Calculated properties

crystal & symmetry & case & method & surface energy σ [J/m²] \\
\hline
Mg2PdGa2 (2 0 -1) & C2/m & Mg-terminated, with MgGa beneath & r2SCAN & 0.82 \\
rhombohedral K2LiAlF6 (01-12) & - & K-terminated, with F beneath & r2SCAN & 0.40 \\
KYO2 (10-11) & R-3m & terminated by a half-occupied layer of K, with O beneath & r2SCAN & 0.98 \\
SnSbBS4 (0 0 1) & P21 & SbS-terminated, with BS beneath & r2SCAN+rVV10 & 0.18 \\
Ca2NiAl3 & P63/mmc & (10-10) surface, ending in Ca2Al over 2 Al & r2SCAN & 0.93 \\
BiSn3Se6 (0 0 1) & P21/m & Se-terminated, with Bi beneath & r2SCAN+rVV10 & 0.36 \\
C4H6DyFO6 & C2/m & (001) surface, ending in half a plane of F over 2 H & r2SCAN+rVV10 & 0.41 \\
Cu3TaTe3Se (11-20) & R3m & Te-terminated, with a half-occupied layer of Cu and CuTaTeSe beneath & r2SCAN+rVV10 & 0.69 \\
α-lead dioxide (0 1 0) & - & terminated by 2 O, with Pb beneath & r2SCAN & 1.06 \\
Sc2MgSi2 (1 1 0) & P4/mbm & terminated by a half-occupied layer of Mg, with Sc beneath & r2SCAN & 1.55 \\
SrFe2As2 & I4/mmm & (101) surface, ending in As over Fe & r2SCAN & 0.96 \\
DyCoSn (0 0 1) & Pnma & Dy-terminated, with Sn beneath & r2SCAN & 1.57 \\